First-principles data

Compound, Symmetry, Case, Theory, Remark, Result
Mg3Zn5S4Se4, Pm, +0.75% uniaxial strain along [010], MACE-MPA-0 (machine-learned potential), -, strain energy per atom 0.264 meV per atom; applied uniaxial stress (σ > 0 for tension) 0.483 GPa
In3GaN3As, "P3m1, trigonal", strained +1.5% in shear between [0001] and [11-20], PET-OMAD-S (machine-learned potential), -, strain energy per atom 0.394 meV per atom; tangential stress 0.489 GPa
monoclinic HfO2, P21/c, "+1.5% biaxial strain in the (001) plane, other dimensions held", DFT (PBE), doubtful, strain energy per atom 7.842 meV per atom
tantalum niobium oxide (TaNbO5), "P2/m, monoclinic", strained +2.25% in shear between [010] and [100], DFT (PBEsol), -, strain energy per atom -0.065 meV per atom; tangential stress 1.303 GPa
In6Se5S, -, "free-standing 2D crystal, +2% uniaxial strain along the shortest lattice vector, other dimensions fixed", r²SCAN+D3(BJ), -, "strain energy per atom 2.497 meV per atom; in-plane uniaxial stress (+ tensile, − compressive) 1.136 N/m"
Ta2AsP, "Imm2, orthorhombic", +1.5% strain applied along the [010] axis, DFT (PBE), -, strain energy per atom 2.318 meV per atom; applied uniaxial stress (σ > 0 for tension) 3.024 GPa
platinum nickel germanide (PtNiGe2), "Pmc21, orthorhombic", (001)-plane biaxial strain: -2.4%, PET-MAD-S 1.6 (machine-learned potential), -, strain energy per atom 7.817 meV per atom; average in-plane stress (tensile positive) -3.666 GPa
cubic SrTiO3, "Pm-3m, cubic", (001)-plane biaxial strain: -3%, LAK, -, strain energy per atom 29.43 meV per atom; average in-plane stress (tensile positive) -13.75 GPa
copper indium gallium oxide (Cu2InGaO4), "P-3m1, trigonal", +2% strain applied along the [0001] axis, MACE-MPA-0 (machine-learned potential), -, strain energy per atom 4.423 meV per atom; applied uniaxial stress (σ > 0 for tension) 5.458 GPa
Al2O3, R3m, "+1.5% biaxial strain in the (0001) plane, other dimensions held", revTPSS, -, strain energy per atom 7.074 meV per atom; average in-plane stress (tensile positive) 8.447 GPa
hafnium zirconium selenide (Hf4ZrSe10), -, "free-standing 2D crystal, in-plane strain: +1.2%, biaxial", DFT (r2SCAN), -, strain energy per atom 3.104 meV per atom; average in-plane stress (tensile positive) 1.032 N/m
Fe3Ni2, P4/mmm, +1.2% biaxial strain in the (001) plane, EAM (force field), doubtful: it relaxed to a cell whose proportions differ from the given one's by over 8%, strain energy per atom 0.781 meV per atom; average in-plane stress (tensile positive) 0.961 GPa
indium aluminum arsenide (InAl2As3), "P3m1, trigonal", -3% biaxial (0001) strain at constant perpendicular cell length, DFT (PBEsol), -, strain energy per atom 24.47 meV per atom; average in-plane stress (tensile positive) -5.547 GPa
ZrTiO4, I-4m2, "+2% biaxial strain in the (001) plane, other dimensions held", PET-OMat-S+D3(BJ) (machine-learned potential), -, strain energy per atom 13.71 meV per atom; average in-plane stress (tensile positive) 8.036 GPa
Mg3Zn2O5, R-3m, -3% uniaxial strain along [1-100], rigid-ion Morse (force field), -, strain energy per atom 7.351 meV per atom; applied uniaxial stress (σ > 0 for tension) -8.431 GPa
potassium tantalum niobium oxide (K2TaNbO6), "R3m, rhombohedral", -2.25% biaxial (0001) strain at constant perpendicular cell length, DFT-LDA, -, strain energy per atom 18.99 meV per atom; average in-plane stress (tensile positive) -11.12 GPa
zinc sulfide (ZnS), "P3m1, trigonal", "uniaxially strained by -3.6% along [0001], zero transverse strain", Stillinger-Weber (force field), -, strain energy per atom 12.40 meV per atom; applied uniaxial stress (σ > 0 for tension) -6.642 GPa
CuPt-ordered Ga2PAs, "R3m, rhombohedral", +2.25% biaxial (0001) strain at constant perpendicular cell length, GFN1-xTB (tight binding), -, strain energy per atom 10.35 meV per atom; average in-plane stress (tensile positive) 3.042 GPa
molybdenum nitride (MoN), "P63/mmc, hexagonal", +0.8% strain applied along the [0001] axis, DFT (PBEsol), -, strain energy per atom 1.298 meV per atom; applied uniaxial stress (σ > 0 for tension) 5.452 GPa
GeSi2, P-3m1, +2.4% biaxial strain in the (0001) plane, GFN1-xTB (tight binding), -, strain energy per atom 12.70 meV per atom; average in-plane stress (tensile positive) 3.562 GPa
V2InC, P63/mmc, +1.5% biaxial strain in the (0001) plane, SevenNet-l3i5 (machine-learned potential), -, strain energy per atom 4.306 meV per atom; average in-plane stress (tensile positive) 3.356 GPa
rock-salt ErSb, Fm-3m, -2% biaxial strain in the (111) plane, SevenNet-l3i5 (machine-learned potential), -, strain energy per atom 5.199 meV per atom; average in-plane stress (tensile positive) -1.429 GPa
MgCuO2, P-6m2, "+2% biaxial strain in the (0001) plane, other dimensions held", DFT-LDA, doubtful, strain energy per atom 8.182 meV per atom
hafnium tin oxide (HfSnO4), "P21/c, monoclinic", "uniaxially strained by +3% along [001], zero transverse strain", DFT (PBEsol), -, strain energy per atom 9.781 meV per atom; applied uniaxial stress (σ > 0 for tension) 8.712 GPa
scandium indium nitride (Sc2InN3), "I4/mmm, tetragonal", +1.5% strain applied along the [110] axis, MACE-MPA-0+D3(BJ) (machine-learned potential), -, strain energy per atom 2.264 meV per atom; applied uniaxial stress (σ > 0 for tension) 4.032 GPa
tungsten sulfide (WS2), "P63/mmc, hexagonal", (0001)-plane biaxial strain: +2.4%, PET-OMat-S+D3(BJ) (machine-learned potential), -, strain energy per atom 16.63 meV per atom; average in-plane stress (tensile positive) 6.121 GPa
strontium hafnium tin oxide (Sr3Hf2SnO9), "P-3m1, trigonal", (0001)-plane biaxial strain: -0.8%, PET-OMAD-S (machine-learned potential), -, strain energy per atom 1.591 meV per atom; average in-plane stress (tensile positive) -2.348 GPa
NbTi5O12, C2/m, -2.4% biaxial strain in the (001) plane, GFN1-xTB (tight binding), -, strain energy per atom 10.16 meV per atom; average in-plane stress (tensile positive) -7.550 GPa
copper nickel tin sulfide (Cu2NiSnS4), "I-4, tetragonal", -2.25% biaxial (001) strain at constant perpendicular cell length, DFT (PBEsol), doubtful, strain energy per atom 11.21 meV per atom
C15 TaCo2, "Fd-3m, cubic", "uniaxially strained by +3.6% along [001], zero transverse strain", CHGNet 0.3.0 (machine-learned potential), -, strain energy per atom 14.94 meV per atom; applied uniaxial stress (σ > 0 for tension) 9.933 GPa
rhenium molybdenum oxide (Re2MoO9), "P4/mmm, tetragonal", (110)-plane biaxial strain: +4.5%, DFT-LDA, doubtful, strain energy per atom 66.74 meV per atom
Mg3ZnO4, C2/m, "-3.6% biaxial strain in the (001) plane, other dimensions held", vdW-DF-C09, -, strain energy per atom 35.16 meV per atom; average in-plane stress (tensile positive) -17.83 GPa